HSE06 gives Ba₄Zn₂As₃P (space group Cm) an average nearest-neighbor distance around As (CN = 2) of 2.606 angstrom and an average nearest-neighbor distance around P (CN = 2) of 2.501 angstrom.